DFT results

At the HISS level, a Cu_Hf center in HfSiO4 (No. 141) (net magnetization 4 μB (q = +1), 3 μB (q = 0)) (remark: the same atoms are lower as another defect; the spin is unsure; a lower electronic state was found; such values missed their lab check) shows a vertical PL energy, conduction band electron captured by the defect at q = +1 of 5.60 eV and a Franck-Condon photoionization energy for hole release from charge +1 of 2.61 eV.
According to HSE06, C on O's site in monoclinic ZrO2 (P21/c) (on the O site with 3 Zr neighbours at a mean 2.09 Å, net spin 2 μB at charge +2 and 1 μB at charge +1, in a metastable form at charge +2) (remark: one charge is never the lowest (negative U); such energies were too low in their lab check) has a vertical PL energy, conduction band electron captured by the defect at q = +2 of 1.57 eV and a vertical photoionization energy for electron emission from charge state +1 of 3.54 eV.
According to DD-r2SCAN, a Ge_Si-P_Si pair in beta-Si3N4 (No. 176) (M_tot = 1 μ_B at q = 0, M_tot = 0 μ_B at q = -1, metastable state at q = 0) (remark: one charge is never the lowest (negative U); it has rearranged away from the named sites; such values missed their lab check) has a vertical PL energy, conduction band electron captured by the defect at q = 0 of 0.23 eV, a vertical photoionization energy for electron emission from charge state -1 of 5.47 eV, a vertical transition energy for radiative hole capture, initial charge state -1 of 1.48 eV and a Franck-Condon photoionization energy for hole release from charge 0 of 6.72 eV.
At the DD-r2SCAN level, Ge on Al's site next to a vacancy of O in α-Al2O3 (R-3c) (net spin 1 μB at charge 0 and 0 μB at charge -1) (remark: such values missed their lab check) shows a vertical PL energy, conduction band electron captured by the defect at q = 0 of 1.48 eV, a vertical photoionization energy for electron emission from charge state -1 of 4.22 eV, a vertical transition energy for radiative hole capture, initial charge state -1 of 5.93 eV and a Franck-Condon photoionization energy for hole release from charge 0 of 8.67 eV.
At the r2SCAN level, Zn on Si's site in 3C-SiC (F-43m) (net spin 3 μB at charge +1 and 2 μB at charge 0) (remark: such energies were too low in their lab check) shows a vertical PL energy, conduction band electron captured by the defect at q = +1 of 1.41 eV and a Franck-Condon photoionization energy for hole release from charge +1 of 0.31 eV.
According to DD-r2SCAN, a Mg_Zn-V_Zn pair in InGaZnO4 (No. 10) (ordered cation arrangement, net magnetization 1 μB (q = -1), 0 μB (q = -2)) (remark: one charge is never the lowest (negative U); such values missed their lab check) has a vertical PL energy, conduction band electron captured by the defect at q = -1 of 0.72 eV, a vertical photoionization energy for electron emission from charge state -2 of 3.37 eV, a vertical transition energy for radiative hole capture, initial charge state -2 of 0.71 eV and a Franck-Condon photoionization energy for hole release from charge -1 of 3.36 eV.
At the HSE06 level, a W_Hf-V_Hf pair in m-HfO2 (M_tot = 1 μ_B at q = +1, M_tot = 0 μ_B at q = 0, metastable state at q = 0) (remark: one charge is never the lowest (negative U); such energies were too low in their lab check) shows a vertical PL energy, conduction band electron captured by the defect at q = +1 of 2.29 eV and a vertical photoionization energy for electron emission from charge state 0 of 5.37 eV.
At the HSE06 level, a Sn_La center in A-La2O3 (net magnetization 1 μB (q = -2), 0 μB (q = -3)) (remark: one charge is never the lowest (negative U); the same atoms are lower as another defect; the host also self-traps holes; such energies were too low in their lab check) shows a vertical transition energy for radiative hole capture, initial charge state -3 of 3.29 eV and a Franck-Condon photoionization energy for hole release from charge -2 of 5.20 eV.